Calculated properties

monoclinic As$_{2}$Te$_{2}$S (C2/m) was studied in rev-vdW-DF2 (remark: doubtful: the gap is so narrow that the bands may be inverted), where its conduction-band effective mass equals 0.18 m0.

Ti2RuPtBi2 (I-42d) was studied in LDA (remark: doubtful), where its conduction-band effective mass equals 0.67 m0.

An isolated sheet of monoclinic Bi$_{3}$InSb$_{2}$Te$_{9}$ (Cm) (1 layer) was studied in LDA (remark: doubtful), where its conduction-band effective mass equals 0.65 m0.

epsilon-InSe was studied in GLLB-SC, where its conduction-band effective mass equals 0.12 m0. Measurements on InSe (phase not stated) find an electron mass of 0.143 m_e.

triclinic ReTe$_{2}$ (P$\bar{1}$) was studied in HSE06+D3, where its conduction-band effective mass equals 0.85 m0.

Within N12-SX, an isolated sheet of trigonal LaH$_{2}$I (P$\bar{3}$m1) (2 layers) is found to have a conduction-band effective mass of 0.89 m0.

Within mBEEF, monoclinic Y$_{2}$TeSe$_{2}$ (C2/m) is found to have a conduction-band effective mass of 0.44 m0.

Within PBEsol+U, Bi2VSbO8 (I-4) is found to have a conduction-band effective mass of 1.10 m0.

orthorhombic Sr$_{2}$CaMgCl$_{8}$ (Immm) was studied in r2SCAN, where its conduction-band effective mass equals 0.59 m0.

Within LDA, monoclinic MgSnAt$_{4}$ (C2/m) (remark: doubtful) is found to have a conduction-band effective mass of 0.23 m0.

An isolated sheet of monoclinic SnSe (P2$_{1}$/m) (2 layers) was studied in HSE06 (remark: doubtful: the cells may differ in a second way, such as a distortion that only some of them made, so their differences needn't come from the stated change), where its conduction-band effective mass equals 0.17 m0.

An isolated sheet of rhombohedral SiSbSe$_{3}$ (R$\bar{3}$) (1 layer) was studied in HSE06+D3, where its conduction-band effective mass equals 0.17 m0.

An isolated sheet of monoclinic ZrSn$_{4}$S$_{10}$ (C2/m) (2 layers) was studied in HISS (remark: doubtful), where its conduction-band effective mass equals 0.98 m0.

orthorhombic In$_{3}$GaSe$_{3}$S (Pmc2$_{1}$) was studied in r²SCAN+D4, where its conduction-band effective mass equals 0.14 m0.

triclinic Mg$_{2}$Cd$_{4}$Te$_{3}$Se$_{3}$ (P1) was studied in HSE06, where its conduction-band effective mass equals 0.14 m0.

Within HSE12s, an isolated sheet of monoclinic W$_{2}$Mo$_{3}$S$_{2}$Se$_{8}$ (Cm) (1 layer) is found to have a conduction-band effective mass of 0.40 m0.

Within rVV10, monoclinic SiGeS$_{4}$ (P2$_{1}$) is found to have a conduction-band effective mass of 0.90 m0.

Within HSE06, orthorhombic PbGeSn$_{2}$Se$_{3}$Te (Amm2) is found to have a conduction-band effective mass of 0.23 m0.

monoclinic Bi$_{2}$Te$_{2}$O$_{7}$ (C2/m) was studied in MVS, where its conduction-band effective mass equals 0.73 m0.

Within r²SCAN+D3(BJ), trigonal AsSeCl (P3m1) is found to have a conduction-band effective mass of 0.30 m0.

Within r2SCAN, monoclinic Zn$_{2}$GeSi$_{2}$O$_{8}$ (C2/m) is found to have a conduction-band effective mass of 0.37 m0.

Within PBEsol, orthorhombic BeZn$_{2}$SSe$_{2}$ (Imm2) is found to have a conduction-band effective mass of 0.17 m0.

An isolated sheet of rhombohedral La$_{2}$GeI$_{2}$ (R$\bar{3}$m) (2 layers) was studied in rVV10, where its conduction-band effective mass equals 0.25 m0.

monoclinic AgHg$_{2}$InS$_{4}$ (Cm) was studied in HSEsol, where its conduction-band effective mass equals 0.09 m0.